First-principles data

| Crystal | Case | Functional | Remark | Result |
|---|---|---|---|---|
| unpassivated a-HfO2 slab without adsorbates | reaction HfCl4 → HfCl3* + Cl* at a full inhibitor layer of (dimethylamino)trimethylsilane (bound by SiMe3(NMe2) → SiC3H9* + C2H6N*; 0.8 per nm²), 1.19 nm² surface unit cell | HSE06-D3(BJ)//r²SCAN+rVV10 | not checked against measurements; from a constrained structure, not a true saddle; one patch of a glass that a learned potential made | apparent activation energy relative to the separated reactants -3.37 eV; energy barrier with respect to the adsorbed state 0.10 eV; TS energy on the inhibited surface relative to that on the uninhibited surface, each at its best site 0.58 eV |
| a-SiO2 slab with 4.1 surface OH per nm² | reaction [C6H4N3]* + Ru(tmm)(CO)3 → [C6H4N3]Ru(tmm)(CO)2* + CO (Ru(tmm)(CO)3 = tricarbonyl(trimethylenemethane)ruthenium) at a full inhibitor layer of benzotriazole (bound by benzotriazole + OH* → C6H4N3* + H2O; 2.1 per nm²), less one molecule per cell,, 1.45 nm² surface unit cell | HSE06-D3(BJ)//r²SCAN+rVV10 | not checked against measurements; a lower path may exist; an unconfirmed saddle; one patch of a glass that a learned potential made; the reference layer relaxed to a lower form; the slab has a lower form | apparent activation energy relative to the separated reactants 1.37 eV; energy barrier with respect to the adsorbed state 2.15 eV |
| β-Si3N4(0001) with 6.0 OH and 6.0 NH per nm² | reaction O-H* + MoO2Cl2 → O-MoO2Cl* + HCl at a full inhibitor layer of (dimethylamino)trimethylsilane (bound by SiMe3(NMe2) + H* → SiC3H9* + C2H7N; 2.0 per nm²), less one molecule per cell,, 1.50 nm² cell | HSE06-D3(BJ)//r²SCAN+rVV10 | not checked against measurements; the slab has a lower form | apparent activation energy relative to the separated reactants -0.10 eV; energy barrier with respect to the adsorbed state 0.77 eV; energy change of reaction from isolated reactants to adsorbed products -0.48 eV; overall energy change of reaction from isolated reactants to isolated products -0.22 eV |
| bare Cu(111) | reaction [C2H3O2]* + Hf(NEtMe)4 → NEtMe* + [C2H3O2]Hf(NEtMe)3* (Hf(NEtMe)4 = tetrakis(ethylmethylamido)hafnium) at a full inhibitor layer of acetic acid (bound by AcOH → C2H3O2* + ½ H2; 6.7 per nm²), less one molecule per cell,, 1.48 nm² cell | optB88-vdW//r²SCAN+rVV10 | not checked against measurements; an unconfirmed saddle | apparent activation energy relative to the separated reactants 0.68 eV; energy barrier with respect to the adsorbed state 1.66 eV |
| Si32P4O74 model of phosphosilicate glass with one phosphorus atom per eight silicon atoms | reaction P=O + NH3 → P(NH2)-OH of one molecule with one P=O bond, at one 1.45 Å bond chosen for a low-energy saddle point, where the P under attack has 4 O neighbours and the O of the double bond has 1 P | PBE0-D3(BJ) on r²SCAN+rVV10 geometries | barely checked against measurements; the glass is a bond-switching model; probably about 0.2 eV too low, to judge by coupled cluster on molecules | saddle-point energy (isolated molecule + pristine glass taken as zero) 1.14 eV |
| bare (0001) face of ruthenium | reaction HfCpCl3 → Hf(C5H5)Cl2* + Cl* (HfCpCl3 = trichloro(cyclopentadienyl)hafnium) at a full inhibitor layer of acetylacetone (enol) (bound by Hacac → C5H7O2* + ½ H2; 2.5 per nm²), less one molecule per cell,, 1.57 nm² surface unit cell | r²SCAN+rVV10 | not checked against measurements; an unconfirmed saddle; the inhibitors move aside, over an unknown barrier | apparent activation energy relative to the separated reactants -1.03 eV; energy barrier with respect to the adsorbed state 0.35 eV; TS energy on the inhibited surface relative to that on the uninhibited surface, each at its best site 1.85 eV |
| bare W(110) | reaction Mo(PhEt)2 → C16H19Mo* + H* (by C-H scission; Mo(PhEt)2 = bis(ethylbenzene)molybdenum) at a full inhibitor layer of butanal (bound by butanal → C4H7O* + ½ H2; 4.0 per nm²), 1.48 nm² cell | rev-vdW-DF2//r²SCAN+rVV10 | not checked against measurements | apparent activation energy relative to the separated reactants 1.58 eV; energy barrier with respect to the adsorbed state 2.25 eV; TS energy on the inhibited surface relative to that on the uninhibited surface, each at its best site 4.83 eV; energy change of reaction from isolated reactants to adsorbed products 0.70 eV |
| H-containing amorphous SiBCN (8 at.% H, simulated as Si28B24N54C8H10) | reaction Si-N + H2 → Si-H + H-N of one molecule with one Si-N bond, typical-bond average, N = 3 | PBE0-D3(BJ) on r²SCAN+rVV10 geometries | barely checked against measurements; the glass is a bond-switching model; this glass's gap and easiest reactions may be those of defects; probably about 0.2 eV too low, to judge by coupled cluster on molecules; many such bonds gave no path; at some sites the attacked bond doesn't fully break | saddle-point energy (isolated molecule + pristine glass taken as zero) 2.47 eV; ETS − E(lowest state of the molecule beside the bond) 2.36 eV |
| a-Al2O3 slab with 7.2 surface OH per nm² | reaction O-H* + MoCl5 → O-MoCl4* + HCl at a full inhibitor layer of HCOOH (bound by HCOOH + OH* → CHO2* + H2O; 4.5 per nm²), less one molecule per cell,, 1.11 nm² surface unit cell | optB88-vdW//r²SCAN+rVV10 | not checked against measurements; one patch of a glass that a learned potential made; the slab has a lower form | apparent activation energy relative to the separated reactants 0.49 eV; energy barrier with respect to the adsorbed state 2.05 eV; TS energy on the inhibited surface relative to that on the uninhibited surface, each at its best site 1.72 eV; energy change of reaction from isolated reactants to adsorbed products -0.89 eV; overall energy change of reaction from isolated reactants to isolated products -0.40 eV |
| bare (110) face of molybdenum | reaction Ru(tmm)(CO)3 → C7H5O3Ru* + H* (by C-H scission; Ru(tmm)(CO)3 = tricarbonyl(trimethylenemethane)ruthenium) at a full inhibitor layer of butylphosphonic acid (bound by BuPO3H2 → PC4H10O3* + ½ H2; 5.9 per nm²), 1.54 nm² surface unit cell | r²SCAN+rVV10 | not checked against measurements; from a constrained structure, not a true saddle | apparent activation energy relative to the separated reactants 9.79 eV; energy barrier with respect to the adsorbed state 10.16 eV; TS energy on the inhibited surface relative to that on the uninhibited surface, each at its best site 14.97 eV |
| native-oxide model for ruthenium consisting of a disordered RuO2 layer on Ru(0001) with 3.8 OH per square nanometre | reaction Hf(NMe2)4 → C8H23HfN4* + H* (by C-H scission; Hf(NMe2)4 = tetrakis(dimethylamido)hafnium) at a full inhibitor layer of (dimethylamino)trimethylsilane (bound by SiMe3(NMe2) + H* → SiC3H9* + C2H7N; 2.5 per nm²), 1.57 nm² surface unit cell | rev-vdW-DF2//r²SCAN+rVV10 | not checked against measurements; its electronic state is in doubt; one patch of a glass that a learned potential made | apparent activation energy relative to the separated reactants 0.94 eV; energy barrier with respect to the adsorbed state 1.54 eV; TS energy on the inhibited surface relative to that on the uninhibited surface, each at its best site 2.49 eV; energy change of reaction from isolated reactants to adsorbed products 0.41 eV |
| amorphous phase of CaMgSi2O6 | reaction Mg-O + H2O → Mg-OH + H-O of one molecule with one Mg-O bond, at one 1.91 Å bond picked as typical, with the attacked Mg bonded to 4 O, and the leaving O to 1 Si, 1 Mg and 1 Ca at angles of 98° and 142° to the bond | r²SCAN+rVV10 | barely checked against measurements; a learned potential made the glass; other bonds change too; probably about 0.2 eV too low, to judge by coupled cluster on molecules; the search is unsure in glasses with a metal; the attacked bond doesn't fully break | saddle-point energy (isolated molecule + pristine glass taken as zero) 1.08 eV |